| formula | case | functional | remark | ¹⁷O quadrupole coupling C_Q (eQV_zz/h) [MHz] |
|---|---|---|---|---|
| low-density amorphous InGaZnO4 (4.75 g/cm³) | O atom (bonded to 1 In and 2 Ga at 1.86 to 2.23 Å), defect-free, quenched sample 2 | r2SCAN with semicore states | such values missed their lab check; a learned potential made the glass | 4.14 |